HSE06 with spin–orbit coupling gives electron carriers in Ni4TiHf2Sb4 in I-42m, tetragonal a Seebeck coefficient S at T = 600 K and doping concentration 1e+18 cm⁻³ of -623 μV K⁻¹, a Seebeck coefficient S at T = 600 K and doping concentration 1e+19 cm⁻³ of -447 μV K⁻¹, a Seebeck coefficient S at T = 600 K and doping concentration 1e+20 cm⁻³ of -255 μV K⁻¹ and a Seebeck coefficient S at T = 600 K and doping concentration 1e+21 cm⁻³ of -102 μV K⁻¹.

HSE06 with spin–orbit coupling gives electron carriers in ZnCaSrAsP in Cmc2_1, orthorhombic a Seebeck coefficient S at T = 600 K and doping concentration 1e+18 cm⁻³ of -487 μV K⁻¹, a Seebeck coefficient S at T = 600 K and doping concentration 1e+19 cm⁻³ of -292 μV K⁻¹ and a Seebeck coefficient S at T = 600 K and doping concentration 1e+20 cm⁻³ of -124 μV K⁻¹.

r²SCAN with spin–orbit coupling gives electrons in Ba2PdTiO6 in Fm-3m (remark: The undoped crystal's own electrons and holes change the coefficient by 10 μV/K or more up to 10¹⁸ per cm³ at 600 K and up to 10¹⁹ at 900 K, and the second set's often at heavier doping and lower temperature too. Those values hang on the gap, and on giving electrons and holes the same relaxation time. r2SCAN usually makes a gap too narrow. HSE06 gives these bands a gap of 2.05 eV) a Seebeck coefficient S at T = 600 K and doping concentration 1e+18 cm⁻³ of -661 μV K⁻¹, a Seebeck coefficient S at T = 600 K and doping concentration 1e+19 cm⁻³ of -478 μV K⁻¹, a Seebeck coefficient S at T = 600 K and doping concentration 1e+20 cm⁻³ of -280 μV K⁻¹ and a Seebeck coefficient S at T = 600 K and doping concentration 1e+21 cm⁻³ of -91 μV K⁻¹.

r²SCAN with spin–orbit coupling predicts that holes in the valence band of Th3N4 in R-3m, rhombohedral has a Seebeck coefficient S at T = 600 K and doping concentration 1e+18 cm⁻³ of 689 μV K⁻¹, a Seebeck coefficient S at T = 600 K and doping concentration 1e+19 cm⁻³ of 491 μV K⁻¹, a Seebeck coefficient S at T = 600 K and doping concentration 1e+20 cm⁻³ of 293 μV K⁻¹ and a Seebeck coefficient S at T = 600 K and doping concentration 1e+21 cm⁻³ of 101 μV K⁻¹.

r²SCAN with spin–orbit coupling gives holes in the valence band of Heusler SnTiRu2 in Fm-3m, cubic (remark: The undoped crystal's own electrons and holes change the coefficient by 10 μV/K or more up to 10¹⁹ per cm³ at 300 K, up to 10¹⁹ at 600 K and up to 10²⁰ at 900 K, and the second set's often at heavier doping and lower temperature too. Those values hang on the gap, and on giving electrons and holes the same relaxation time. HSE06 gives these bands a gap of 0.66 eV) a Seebeck coefficient S at T = 600 K and doping concentration 1e+18 cm⁻³ of 91 μV K⁻¹, a Seebeck coefficient S at T = 600 K and doping concentration 1e+19 cm⁻³ of 106 μV K⁻¹ and a Seebeck coefficient S at T = 600 K and doping concentration 1e+20 cm⁻³ of 112 μV K⁻¹.

HSE06 with spin–orbit coupling gives holes in the valence band of Bi3Mg3La in R-3, rhombohedral a Seebeck coefficient S at T = 600 K and doping concentration 1e+18 cm⁻³ of 276 μV K⁻¹, a Seebeck coefficient S at T = 600 K and doping concentration 1e+19 cm⁻³ of 284 μV K⁻¹ and a Seebeck coefficient S at T = 600 K and doping concentration 1e+20 cm⁻³ of 116 μV K⁻¹.

HSE06 with spin–orbit coupling gives electron carriers in Ag2SrS2 in P-3m1, trigonal a Seebeck coefficient S at T = 600 K and doping concentration 1e+18 cm⁻³ of -386 μV K⁻¹, a Seebeck coefficient S at T = 600 K and doping concentration 1e+19 cm⁻³ of -198 μV K⁻¹ and a Seebeck coefficient S at T = 600 K and doping concentration 1e+20 cm⁻³ of -65 μV K⁻¹.

r²SCAN with spin–orbit coupling gives holes in the valence band of VHfO4F in C2/m, monoclinic (remark: The holes are so heavy that they may hop rather than move in bands, which the calculation assumes) a Seebeck coefficient S at T = 600 K and doping concentration 1e+18 cm⁻³ of 804 μV K⁻¹, a Seebeck coefficient S at T = 600 K and doping concentration 1e+19 cm⁻³ of 606 μV K⁻¹, a Seebeck coefficient S at T = 600 K and doping concentration 1e+20 cm⁻³ of 407 μV K⁻¹ and a Seebeck coefficient S at T = 600 K and doping concentration 1e+21 cm⁻³ of 203 μV K⁻¹.